Simulation summary

[r²SCAN+D3(BJ)] TiVBr6 (space group P-31m): cell volume per atom = 28 A^3/atom
[DFT-PBEsol] triclinic ZrWSn₂Se₄S₄ (space group P1̄, No. 2): cell volume per atom = 24 A^3/atom
[DFT-PBEsol] Cs2Na2HgSb2 (space group R-3m): cell volume per atom = 43 A^3/atom
[r²SCAN+D3(BJ)] rhombohedral RbGeP (space group R3m, No. 160): cell volume per atom = 26 A^3/atom